Calculated properties

- NiEuF5 (C2/c, No. 15): r2SCAN+U field gradient Vzz (Ni) -2.72 ×10²¹ V/m², field gradient's asymmetry (Ni) 0.59, quadrupole coupling size (Ni) 10.6 MHz, highest NQR line (Ni) 5.62 MHz
- GaZr2Te (Cmcm, No. 63): r2SCAN+rVV10 field gradient Vzz (Ga) 1.75 ×10²¹ V/m², field gradient's asymmetry (Ga) 0.09, quadrupole coupling size (Ga) 7.25 MHz, highest NQR line (Ga) 3.63 MHz, field gradient Vzz (Te) 7.82 ×10²¹ V/m², field gradient's asymmetry (Te) 0.04
- AlGaCuTa (Pmmm, No. 47): r²SCAN field gradient Vzz (Al) 3.21 ×10²¹ V/m², field gradient's asymmetry (Al) 0.47, quadrupole coupling size (Al) 11.4 MHz, highest NQR line (Al) 3.28 MHz
- AcKSiS4 (P21/m, No. 11): r2SCAN+rVV10 field gradient Vzz (Si) -1.32 ×10²¹ V/m², field gradient's asymmetry (Si) 0.96
- Pd2MnF8 (C2/c, No. 15): r2SCAN+U field gradient Vzz (Mn) -5.47 ×10²¹ V/m², field gradient's asymmetry (Mn) 0.43, quadrupole coupling size (Mn) 43.6 MHz, highest NQR line (Mn) 12.6 MHz
- NdTlSiS4 (P21/m, No. 11): r2SCAN+rVV10 field gradient Vzz (Tl) 6.20 ×10²¹ V/m², field gradient's asymmetry (Tl) 0.46, field gradient Vzz (Si) -1.17 ×10²¹ V/m², field gradient's asymmetry (Si) 0.24
- MgNiTi(PO4)3 (R3c): r2SCAN+U field gradient Vzz (Mg) -1.02 ×10²¹ V/m², field gradient's asymmetry (Mg) 0.00, quadrupole coupling size (Mg) 4.93 MHz, highest NQR line (Mg) 1.48 MHz, field gradient Vzz (Ni) 0.64 ×10²¹ V/m², field gradient's asymmetry (Ni) 0.00
- C13H11BrO2S (P-1, No. 2): r2SCAN+rVV10 field gradient Vzz (S) -18.7 ×10²¹ V/m², field gradient's asymmetry (S) 0.20, quadrupole coupling size (S) 31.3 MHz, highest NQR line (S) 15.8 MHz, field gradient Vzz (Br) 73.5 ×10²¹ V/m², field gradient's asymmetry (Br) 0.10